First-principles data

Calculations on Cs2CuAgO2 (Fmmm) with HSE06 hybrid DFT yield a volume of 26.4 Å³/atom.

With vdW-DF-cx, we obtain for a N_O center in cubic AlSr3O (Pm-3m, No. 221) (substitution level 1/8) an electronic DOS in a window of about ±0.4 eV centered on the Fermi energy of 0.703 states/eV per atom.

Calculations on monoclinic Ti3Nb2HfC6 (C2/m, No. 12) with r2SCAN+SOC yield an electronic DOS in a window of about ±0.4 eV centered on the Fermi energy of 0.259 states/eV per atom.

Calculations on the (110) facet of tetragonal CuNi5 (P4/mmm, No. 123) (6.9 Å thick layer) with r2SCAN meta-GGA yield an average distance from each atom to its closest neighbor of 2.405 Å, a slab thickness between the outermost nuclei of 5.279 Å and a closest atom–atom distance of 2.383 Å.

With r2SCAN meta-GGA, we obtain for the (010) facet of monoclinic Cu5Sb (C2/m, No. 12) (7.5 Å thick layer) a surface energy σ of 1.06 J m⁻².

Calculations on the (001) surface of Au5Cu4Ga2 (C2/m) (9.6 Å film) with r2SCAN+D4+SOC (remark: doubtful: it includes the strain energy of another functional's geometry) yield a surface energy σ of 1.13 J m⁻².

With PBEsol+SOC, we obtain for a Rh_Zn center in cubic ZnTe (F-43m, No. 216) (substitution level 1/16) (remark: doubtful: the moment doesn't fit the electron count, so bands are partly filled on this k-mesh) a total magnetization of the cell of 2.54 μB, a largest on-site spin moment of 1.226 μB and a maximum absolute local orbital moment of 0.194 μB.

With r2SCAN meta-GGA, we obtain for a neutral Vac_Ge center (4-fold site) in tetragonal SnCu4Ba2Ge3 (P-4m2, No. 115) (30-atom supercell, elemental reference states) a defect formation energy of 0.78 eV.

Calculations on DyAu2Al2 (P4/nmm) with MS0 yield a magnetic moment per atom of 0.92 μB per atom.

With TASK, we obtain for a neutral C_i center in triclinic SiO2 (P1, No. 1) (supercell of 24 atoms) a computed occupied-unoccupied gap of 2.267 eV.

Calculations on the (100) surface of FePt2Ni8 (C2/m) (12.3 Å film) with HISS (remark: doubtful: the cells may be in different spin or electronic states, so their differences needn't come from the stated change) yield a magnetic moment per atom of 1.00 μB per atom.

Calculations on Ru substituting for Al (site 1 of 3) in TiAl2 (Cmmm) (1 in 24) with r2SCAN+rVV10 yield a ΔE_sub of -0.19 eV.